Computed values

Crystal	Symmetry	System	Theory	Remark	Result
AlVNb	Imma, No. 74	-	PBEsol	-	lowest optical phonon at the zone centre (negative if imaginary) 97.98 cm⁻¹; electron-phonon coupling constant λ 0.912; electrons' mean free path at 300 K 1.817 nm
ZnMgGeS₄	I4̄, No. 82	+1.2% [110] uniaxial strain	HSE06	-	theoretical smallest direct gap 3.489 eV
Ti5Ni3	P4/mmm	-	r2SCAN	-	volume 14.2 Å³ per atom
YH2S2Cl	P21/m	-	BEEF-vdW	doubtful	hole mass (harmonic mean over directions) 1.013 m_e
MgZnO2	R-3m	-	PBEsol	-	volume 9.5 Å³ per atom
BiInK₂IBr₅	P1, No. 1	-	PET-OMat-S (machine-learned potential)	-	energy of formation -1.25 eV per atom
Li₂TeI₆	P3̄1m, No. 162	-	MACE-MPA-0+D3(BJ) (machine-learned potential)	-	lowest optical phonon at the zone centre (negative if imaginary) 48.06 cm⁻¹
Pb₂Cu₂ScCa	P3̄m1, No. 164	+1.5% isotropic strain within the (0001) plane	SevenNet-0 (machine-learned potential)	-	volume 22.9 Å³ per atom
WNb	Cmmm, No. 65	at 10 GPa	OFR2	-	theoretical band gap 0.00 eV
NaScGeO4	I-4	-	evGW0@PBEsol	-	theoretical smallest direct gap 6.691 eV
beta-PbO₂	P4₂/mnm, No. 136	+1.5% strain along [100], no Poisson relaxation	PBEsol	-	energy relative to the unstrained cell 1.373 meV/atom; uniaxial stress, positive in tension 2.049 GPa
CuYS₂	P3m1, No. 156	-	HSE06	-	energy of formation -1.61 eV per atom
SnCaNa₂STe₃	Cm, No. 8	+2% isotropic strain within the (100) plane	PBEsol	doubtful	static permittivity 7.9
Cd₃Mg₂Te₅	R3̄m, No. 166	-	AM05	-	density of states within about 0.2 eV of the Fermi level 0.351 states/eV per atom
Pd₃Nb₂Ta	P4/mmm, No. 123	-	PBEsol	-	elastic constant C33 356.1 GPa; elastic constant C44 126.9 GPa; Drude plasma energy (mean over directions) 6.501 eV; Drude plasma energy (in the basal plane) 6.613 eV; Drude plasma energy (along c) 6.270 eV; resistivity times mean free path, ρλ (mean over directions) 6.981 10⁻¹⁶ Ω m²
Sn5C4Ge	I-4	-	r2SCAN	-	lowest optical phonon at the zone centre (negative if imaginary) 105.3 cm⁻¹; mean lattice thermal conductivity at 300 K 44.68 W/(m K); lattice thermal conductivity across the c axis at 300 K 45.58 W/(m K); lattice thermal conductivity along the c axis at 300 K 42.88 W/(m K); mean lattice thermal conductivity at 300 K with a single isotope of each element 52.72 W/(m K)
Hf4SiC2As	P-6m2	on the lattice of Ti4SiC2As	r2SCAN	-	mean distance to the nearest neighbour 2.284 Å; mean distance from the Hf site to its 3 nearest neighbours 2.183 Å
SbGa3P3As	R3m	-	PET-OMat-S (machine-learned potential)	-	volume 23.8 Å³ per atom
AlPd₂La	P6₃/mmc, No. 194	-	AM05	-	volume 20.1 Å³ per atom
Ti₂Nb₂CN₃	P2/m, No. 10	-	PBEsol	-	elastic Debye temperature 734.8 K
YMg₅	Cmmm, No. 65	[001]–[100] shear strain: +2.4%	HSE12s	without LO-TO splitting	top optical phonon 237 cm⁻¹
CaMg2Zn3	P4/mmm	-	MACE-MPA-0 (machine-learned potential)	-	lowest optical phonon at the zone centre (negative if imaginary) 77.48 cm⁻¹
Sc₄MgC₂S	P6̄m2, No. 187	-	PET-OMat-S (machine-learned potential)	without LO-TO splitting	top optical phonon 511 cm⁻¹
Cd₂Si₂PSb₃	C2, No. 5	-	WC	-	theoretical smallest direct gap 0.366 eV